pseudomorphic Ti on bare TiN(100), 3 monolayers / r2SCAN+rVV10 / E_vac − EF 4.04 eV / minimum interatomic distance between the first monolayer and substrate N 2.05 Å / abs(ms) per atom in the topmost layer, Hirshfeld partitioning 0.99 μ_B / top-layer d-band centroid relative to the Fermi energy 1.17 eV
reaction NH3* + Cl* → NH2* + HCl* on Ni/Si-terminated NiSi(010) (axes b < a < c) / harmonic transition-state theory on optB88-vdW//rev-vdW-DF2 (remark: the same calculation in rev-vdW-DF2 missed its lab check on barriers) / log10 of the backward rate constant in site⁻¹ s⁻¹ at 300 °C and unit coverages 12.8
wurtzite ZnO (No. 186), N at the O position, charge 0, spin 1/2, about Cs symmetry, nucleus: N with 4 Zn at 1.96 to 2.01 Å, part of the defect and with the most spin / DD-PBE0 on HSE06 geometries (remark: its structure isn't quite that of the measured centre) / isotropic part of the nitrogen-14 hyperfine tensor 18.7 MHz / b(¹⁴N) in A∥ = a + 2b 31.8 MHz / CQ(¹⁴N) 5.47 MHz / ∫(ρ↑ − ρ↓) dV over the atom's Voronoi cell 0.687 electrons
elementary step MoF6* → MoF5* + F* on Si-covered Mo(110) with 10.7 preadsorbed Si atoms per nm², simulation cell of 1.12 nm² in the surface plane / RPBE//rev-vdW-DF2 (remark: the surface itself rearranges; only an estimate, as no saddle converged; further bonds break past the saddle; the top lies below the separated reactants or products) / energy barrier for the surface reaction from the adsorbed initial state -0.06 eV / ETS − E(gas-phase reactant) -1.31 eV